{"formula": "amorphous In-Ga-Zn oxide (In:Ga:Zn = 1:2:1)", "case": "In atom (neighbours O at 2.04, 2.05, 2.24, 2.28 and 2.56 Å; H at 1.97 Å; nearest metal Zn at 3.03 Å; 1.97 Å from the defect) at an O vacancy holding one H (charge 0; as H on metal; the missing O was bonded to 1 In, 2 Ga and 1 Zn; nearest metals Ga at 1.8 Å, In at 1.9 Å, Zn at 2.6 Å, Ga at 2.6 Å and In at 3.6 Å)", "xc": "r2SCAN meta-GGA", "remark": "a learned potential made the glass; this form is never the stable one in HSE06", "net s spin on the atom (in its PAW sphere) [electrons]": 0.003, "net p spin on the atom (in its PAW sphere) [electrons]": 0.009, "net d spin on the atom (in its PAW sphere) [electrons]": 0.004}
{"formula": "a-InZnO (In:Zn = 1:3)", "case": "Zn atom (neighbours O at 1.88, 1.90 and 1.96 Å; nearest metal Zn at 2.58 Å; 2.14 Å from the defect) with the most spin in its sphere at an O vacancy holding one H (charge 0; as H on metal; the missing O was bonded to 1 In and 3 Zn; nearest metals Zn at 1.6 Å, In at 2.1 Å, Zn at 2.1 Å, Zn at 2.1 Å and Zn at 3.1 Å)", "xc": "HSE06 on r2SCAN geometries", "remark": "a learned potential made the glass; it may ionize in a larger cell; this form is never the stable one in HSE06", "net s spin on the atom (in its PAW sphere) [electrons]": 0.034, "net p spin on the atom (in its PAW sphere) [electrons]": 0.049, "net d spin on the atom (in its PAW sphere) [electrons]": 0.010}
{"formula": "amorphous InGaZnO4 with a low mass density of 4.75 g cm⁻³", "case": "In atom (neighbours O at 2.07, 2.11, 2.11, 2.18 and 2.27 Å; nearest metal Zn at 3.28 Å; 3.51 Å from the defect) at an O vacancy holding one H (charge 0; as H on metal; the missing O was bonded to 1 In and 3 Zn; nearest metals Zn at 1.8 Å, Zn at 1.9 Å, In at 2.1 Å, Zn at 2.3 Å and Zn at 3.4 Å)", "xc": "r2SCAN meta-GGA", "remark": "a learned potential made the glass; this form is never the stable one in HSE06", "net s spin on the atom (in its PAW sphere) [electrons]": 0.002, "net p spin on the atom (in its PAW sphere) [electrons]": 0.000, "net d spin on the atom (in its PAW sphere) [electrons]": 0.000}
{"formula": "a-InGaO (In:Ga = 1:2)", "case": "O atom (neighbours Ga at 1.91 Å (which has 4 O), Ga at 1.96 Å (5 O), In at 2.15 Å (4 O); 5.92 Å from the defect) at an O vacancy holding one H (charge 0; as H on metal; the missing O was bonded to 3 Ga; nearest metals Ga at 1.6 Å, Ga at 2.2 Å, Ga at 2.6 Å, Ga at 2.8 Å and Ga at 3.1 Å)", "xc": "r2SCAN meta-GGA", "remark": "a learned potential made the glass; this form is never the stable one in HSE06", "net s spin on the atom (in its PAW sphere) [electrons]": 0.006, "net p spin on the atom (in its PAW sphere) [electrons]": 0.068}
{"formula": "amorphous In-Ga-Zn oxide (In:Ga:Zn = 2:3:1)", "case": "In atom (neighbours O at 2.09, 2.12, 2.12, 2.18 and 2.47 Å; nearest metal Ga at 3.00 Å; 5.31 Å from the defect) at an O vacancy holding one H (charge 0; as H on metal; the missing O was bonded to 1 In and 2 Ga; nearest metals Ga at 1.7 Å, In at 2.2 Å, Ga at 2.4 Å, Ga at 3.4 Å and Ga at 3.8 Å)", "xc": "LAK on r2SCAN geometries", "remark": "a learned potential made the glass; this form is never the stable one in HSE06", "net s spin on the atom (in its PAW sphere) [electrons]": 0.026, "net p spin on the atom (in its PAW sphere) [electrons]": 0.027, "net d spin on the atom (in its PAW sphere) [electrons]": 0.014}
{"formula": "a-GaZnO (Ga:Zn = 1:2)", "case": "H atom (neighbours Ga at 1.68 Å (which has 4 O), Zn at 1.93 Å (3 O); nearest O at 2.60 and 2.66 Å) at an O vacancy holding one H (charge 0; as H on metal; the missing O was bonded to 1 Ga and 3 Zn; nearest metals Ga at 2.0 Å, Zn at 2.0 Å, Zn at 2.5 Å, Zn at 2.5 Å and Zn at 2.8 Å)", "xc": "LAK on r2SCAN geometries", "remark": "a learned potential made the glass; this form is never the stable one in HSE06", "net s spin on the atom (in its PAW sphere) [electrons]": 0.011}
{"formula": "a-GaZnO (Ga:Zn = 5:1)", "case": "Ga atom (neighbours O at 1.81, 1.82, 1.87 and 1.88 Å; nearest metal Ga at 3.10 Å; 4.89 Å from the defect) at an O vacancy holding one H (charge 0; as H on metal; the missing O was bonded to 2 Ga and 2 Zn; nearest metals Zn at 1.8 Å, Ga at 1.9 Å, Ga at 2.0 Å, Zn at 2.2 Å and Ga at 3.3 Å)", "xc": "r2SCAN meta-GGA", "remark": "a learned potential made the glass; it may ionize in a larger cell; this form is never the stable one in HSE06", "net s spin on the atom (in its PAW sphere) [electrons]": 0.009, "net p spin on the atom (in its PAW sphere) [electrons]": 0.006, "net d spin on the atom (in its PAW sphere) [electrons]": 0.001}
{"formula": "amorphous mixed oxide of indium, gallium and zinc in the atomic proportions 4:2:3", "case": "O atom (neighbours Zn at 1.98 Å (which has 4 O), Zn at 2.03 Å (4 O), In at 2.10 Å (3 O), In at 2.17 Å (4 O); 2.88 Å from the defect) at an O vacancy holding one H (charge 0; as H on metal; the missing O was bonded to 2 In and 1 Zn; nearest metals Zn at 1.8 Å, In at 1.8 Å, In at 3.3 Å, Ga at 3.5 Å and In at 3.5 Å)", "xc": "LAK on r2SCAN geometries", "remark": "a learned potential made the glass; it may ionize in a larger cell; this form is never the stable one in HSE06", "net s spin on the atom (in its PAW sphere) [electrons]": 0.008, "net p spin on the atom (in its PAW sphere) [electrons]": 0.064}
{"formula": "a-InGaO (In:Ga = 2:1)", "case": "In atom (neighbours O at 2.13, 2.13, 2.16, 2.16, 2.29 and 2.43 Å; nearest metal Ga at 3.02 Å; 3.85 Å from the defect) at an O vacancy (charge +1; the missing O was bonded to 2 In and 1 Ga; nearest metals In at 2.0 Å, Ga at 2.0 Å, In at 2.0 Å, In at 3.5 Å and In at 3.9 Å)", "xc": "LAK on r2SCAN geometries", "remark": "a learned potential made the glass; the structure isn't a minimum in HSE06; it may ionize in a larger cell; this form is never the stable one in HSE06", "net s spin on the atom (in its PAW sphere) [electrons]": 0.003, "net p spin on the atom (in its PAW sphere) [electrons]": 0.000, "net d spin on the atom (in its PAW sphere) [electrons]": 0.001}
{"formula": "amorphous mixed oxide of indium, gallium and zinc in the atomic proportions 2:1:3", "case": "In atom (neighbours O at 2.06, 2.07, 2.12, 2.28 and 2.51 Å; nearest metal Ga at 2.90 Å; 4.53 Å from the defect) at an O vacancy with one H 2.9 Å away (charge 0; as H on metal; the missing O was bonded to 3 In; the metals nearest to the vacant site are In at 2.1 Å, In at 2.5 Å, In at 2.6 Å, Ga at 2.7 Å and Ga at 3.1 Å)", "xc": "r2SCAN meta-GGA", "remark": "a learned potential made the glass; the structure isn't a minimum in HSE06; it may ionize in a larger cell; this form is never the stable one in HSE06", "net s spin on the atom (in its PAW sphere) [electrons]": 0.003, "net p spin on the atom (in its PAW sphere) [electrons]": 0.000, "net d spin on the atom (in its PAW sphere) [electrons]": 0.000}
{"formula": "amorphous mixed oxide of indium, gallium and zinc in the atomic proportions 1:1:2", "case": "Ga atom (neighbours O at 1.89, 1.96 and 2.20 Å; H at 1.79 Å; nearest metal Ga at 2.83 Å; 1.79 Å from the defect) with the most spin in its sphere at an O vacancy holding one H (charge 0; as H on metal; the missing O was bonded to 1 In, 1 Ga and 1 Zn; nearest metals In at 2.0 Å, Zn at 2.2 Å, Ga at 2.4 Å, Zn at 3.1 Å and Zn at 3.2 Å)", "xc": "HSE06 on r2SCAN geometries", "remark": "a learned potential made the glass; it may ionize in a larger cell; this form is never the stable one in HSE06", "net s spin on the atom (in its PAW sphere) [electrons]": 0.190, "net p spin on the atom (in its PAW sphere) [electrons]": 0.083, "net d spin on the atom (in its PAW sphere) [electrons]": 0.000}
{"formula": "amorphous mixed oxide of indium, gallium and zinc in the atomic proportions 1:4:1", "case": "In atom (neighbours O at 2.07, 2.09, 2.16, 2.20 and 2.38 Å; nearest metal Ga at 3.03 Å; 4.32 Å from the defect) at an O vacancy holding one H (charge 0; as H on metal; the missing O was bonded to 1 In and 2 Ga; nearest metals Ga at 1.7 Å, Ga at 2.1 Å, In at 3.0 Å, Ga at 3.2 Å and Ga at 3.3 Å)", "xc": "r2SCAN meta-GGA", "remark": "a learned potential made the glass; it may ionize in a larger cell; this form is never the stable one in HSE06", "net s spin on the atom (in its PAW sphere) [electrons]": 0.004, "net p spin on the atom (in its PAW sphere) [electrons]": -0.001, "net d spin on the atom (in its PAW sphere) [electrons]": 0.001}
{"formula": "a-GaZnO (Ga:Zn = 1:1)", "case": "Ga atom (neighbours O at 1.87, 1.89, 1.92, 1.95 and 2.19 Å; nearest metal Zn at 2.85 Å; 4.44 Å from the defect) at an O vacancy holding one H (charge 0; as H on metal; the missing O was bonded to 2 Ga and 1 Zn; nearest metals Ga at 1.8 Å, Ga at 1.8 Å, Ga at 3.5 Å, Zn at 3.6 Å and Zn at 3.6 Å)", "xc": "r2SCAN meta-GGA", "remark": "a learned potential made the glass; this form is never the stable one in HSE06", "net s spin on the atom (in its PAW sphere) [electrons]": 0.003, "net p spin on the atom (in its PAW sphere) [electrons]": 0.001, "net d spin on the atom (in its PAW sphere) [electrons]": 0.000}
{"formula": "amorphous In-Ga-Zn oxide (In:Ga:Zn = 5:1:6)", "case": "Ga atom (neighbours O at 1.79, 1.84 and 1.89 Å; nearest metal Zn at 2.78 Å; 1.64 Å from the defect) with the most spin in its sphere at an O vacancy holding one H (charge 0; as H on metal; the missing O was bonded to 1 In, 1 Ga and 2 Zn; nearest metals Ga at 1.6 Å, In at 2.0 Å, Zn at 2.6 Å, Zn at 2.7 Å and Zn at 2.7 Å)", "xc": "HSE06 on r2SCAN geometries", "remark": "a learned potential made the glass; it may ionize in a larger cell; this form is never the stable one in HSE06", "net s spin on the atom (in its PAW sphere) [electrons]": 0.063, "net p spin on the atom (in its PAW sphere) [electrons]": 0.086, "net d spin on the atom (in its PAW sphere) [electrons]": 0.011}
{"formula": "amorphous In-Zn oxide (In:Zn = 1:2)", "case": "In atom (neighbours O at 2.07, 2.15, 2.17, 2.17 and 2.24 Å; nearest metal Zn at 2.85 Å; 4.38 Å from the defect) at an O vacancy with one H 2.0 Å away (charge 0; as H on metal; the missing O was bonded to 2 In and 2 Zn; the metals nearest to the vacant site are Zn at 1.9 Å, In at 2.0 Å, In at 2.2 Å, Zn at 3.0 Å and Zn at 3.3 Å)", "xc": "HSE06 on r2SCAN geometries", "remark": "a learned potential made the glass; it may ionize in a larger cell; this form is never the stable one in HSE06", "net s spin on the atom (in its PAW sphere) [electrons]": 0.001, "net p spin on the atom (in its PAW sphere) [electrons]": 0.000, "net d spin on the atom (in its PAW sphere) [electrons]": 0.000}
{"formula": "a-InZnO (In:Zn = 2:1)", "case": "In atom (neighbours O at 2.09, 2.16 and 2.18 Å; H at 1.87 Å; nearest metal In at 3.26 Å; 1.87 Å from the defect) at an O vacancy with one H 3.3 Å away (charge 0; as H on metal; the missing O was bonded to 1 In and 2 Zn; the metals nearest to the vacant site are In at 2.0 Å, In at 2.0 Å, In at 2.6 Å, In at 2.7 Å and In at 3.8 Å)", "xc": "LAK on r2SCAN geometries", "remark": "a learned potential made the glass; it may ionize in a larger cell; this form is never the stable one in HSE06", "net s spin on the atom (in its PAW sphere) [electrons]": 0.045, "net p spin on the atom (in its PAW sphere) [electrons]": 0.042, "net d spin on the atom (in its PAW sphere) [electrons]": 0.009}
{"formula": "amorphous In-Ga-Zn oxide (In:Ga:Zn = 2:1:2)", "case": "O atom (neighbours Zn at 1.91 Å (which has 3 O), In at 2.23 Å (6 O), In at 2.24 Å (6 O); 2.44 Å from the defect) at an O vacancy with one H 3.3 Å away (charge 0; as H on metal; the missing O was bonded to 1 In, 1 Ga and 1 Zn; the metals nearest to the vacant site are In at 1.7 Å, Zn at 2.1 Å, In at 2.2 Å, Ga at 3.4 Å and In at 3.5 Å)", "xc": "LAK on r2SCAN geometries", "remark": "a learned potential made the glass; this form is never the stable one in HSE06", "net s spin on the atom (in its PAW sphere) [electrons]": 0.004, "net p spin on the atom (in its PAW sphere) [electrons]": 0.052}
{"formula": "a-InGaO (In:Ga = 1:5)", "case": "Ga atom (neighbours O at 1.89, 1.92, 1.97, 1.99 and 2.25 Å; nearest metal Ga at 2.76 Å; 1.4 Å from the defect) at an O vacancy with one H 3.3 Å away (charge 0; as H on metal; the missing O was bonded to 3 Ga; the metals nearest to the vacant site are Ga at 1.4 Å, Ga at 1.8 Å, Ga at 2.2 Å, Ga at 3.2 Å and Ga at 3.6 Å)", "xc": "LAK on r2SCAN geometries", "remark": "a learned potential made the glass; this form is never the stable one in HSE06", "net s spin on the atom (in its PAW sphere) [electrons]": 0.021, "net p spin on the atom (in its PAW sphere) [electrons]": 0.034, "net d spin on the atom (in its PAW sphere) [electrons]": 0.017}
{"formula": "amorphous mixed oxide of indium, gallium and zinc in the atomic proportions 10:1:1", "case": "In atom (neighbours O at 2.01, 2.05, 2.09 and 2.09 Å; nearest metal In at 3.27 Å; 6.77 Å from the defect) at an O vacancy holding one H (charge 0; as H on metal; the missing O was bonded to 2 In and 1 Ga; nearest metals Ga at 2.1 Å, In at 2.4 Å, In at 2.8 Å, In at 3.2 Å and In at 3.5 Å)", "xc": "HSE06 on r2SCAN geometries", "remark": "a learned potential made the glass; it may ionize in a larger cell; this form is never the stable one in HSE06", "net s spin on the atom (in its PAW sphere) [electrons]": 0.006, "net p spin on the atom (in its PAW sphere) [electrons]": 0.004, "net d spin on the atom (in its PAW sphere) [electrons]": 0.001}
{"formula": "a-GaZnO (Ga:Zn = 1:5)", "case": "Ga atom (neighbours O at 1.82, 1.84, 1.87 and 1.90 Å; nearest metal Zn at 2.77 Å; 4.67 Å from the defect) at an O vacancy holding one H (charge 0; as H on metal; the missing O was bonded to 1 Ga and 2 Zn; nearest metals Zn at 1.6 Å, Ga at 1.9 Å, Zn at 1.9 Å, Zn at 3.1 Å and Zn at 3.5 Å)", "xc": "HSE06 on r2SCAN geometries", "remark": "a learned potential made the glass; it may ionize in a larger cell; this form is never the stable one in HSE06", "net s spin on the atom (in its PAW sphere) [electrons]": 0.004, "net p spin on the atom (in its PAW sphere) [electrons]": 0.003, "net d spin on the atom (in its PAW sphere) [electrons]": 0.001}
{"formula": "amorphous Ga2O3 (a-Ga2O3)", "case": "H atom (neighbours Ga at 1.56 Å (which has 3 O), Ga at 2.17 Å (5 O); nearest O at 2.47 and 2.60 Å) at an O vacancy holding one H (charge 0; as H on metal; the missing O was bonded to 4 Ga; nearest metals Ga at 1.7 Å, Ga at 2.2 Å, Ga at 2.2 Å, Ga at 2.3 Å and Ga at 3.4 Å)", "xc": "LAK on r2SCAN geometries", "remark": "a learned potential made the glass; this form is never the stable one in HSE06", "net s spin on the atom (in its PAW sphere) [electrons]": 0.009}
{"formula": "a-GaZnO (Ga:Zn = 2:1)", "case": "O atom (neighbours Ga at 1.88 Å (which has 3 O), Ga at 1.90 Å (5 O), Zn at 2.04 Å (5 O); 3.01 Å from the defect) at an O vacancy (charge +1; the missing O was bonded to 2 Ga and 1 Zn; nearest metals Ga at 1.9 Å, Zn at 2.2 Å, Ga at 2.7 Å, Ga at 3.1 Å and Ga at 3.3 Å)", "xc": "LAK on r2SCAN geometries", "remark": "a learned potential made the glass; this form is never the stable one in HSE06", "net s spin on the atom (in its PAW sphere) [electrons]": 0.005, "net p spin on the atom (in its PAW sphere) [electrons]": 0.059}
{"formula": "amorphous mixed oxide of indium, gallium and zinc in the atomic proportions 1:3:2", "case": "Ga atom (neighbours O at 1.84, 1.85, 1.86 and 1.92 Å; nearest metal Zn at 2.82 Å; 4.86 Å from the defect) at an O vacancy with one H 3.6 Å away (charge 0; as H on metal; the missing O was bonded to 1 Ga and 3 Zn; the metals nearest to the vacant site are Zn at 1.4 Å, Ga at 1.8 Å, Ga at 3.2 Å, Zn at 3.4 Å and Ga at 3.6 Å)", "xc": "r2SCAN meta-GGA", "remark": "a learned potential made the glass; this form is never the stable one in HSE06", "net s spin on the atom (in its PAW sphere) [electrons]": 0.004, "net p spin on the atom (in its PAW sphere) [electrons]": 0.004, "net d spin on the atom (in its PAW sphere) [electrons]": 0.001}
{"formula": "amorphous mixed oxide of indium, gallium and zinc in the atomic proportions 3:2:1", "case": "O atom (neighbours Zn at 1.96 Å (which has 3 O), In at 2.12 Å (5 O), In at 2.25 Å (5 O), In at 2.26 Å (6 O); 2.36 Å from the defect) at an O vacancy holding one H (charge 0; as H on metal; the missing O was bonded to 1 In, 1 Ga and 2 Zn; nearest metals Zn at 1.9 Å, Ga at 1.9 Å, Zn at 2.4 Å, In at 2.4 Å and Ga at 2.6 Å)", "xc": "LAK on r2SCAN geometries", "remark": "a learned potential made the glass; this form is never the stable one in HSE06", "net s spin on the atom (in its PAW sphere) [electrons]": 0.004, "net p spin on the atom (in its PAW sphere) [electrons]": 0.053}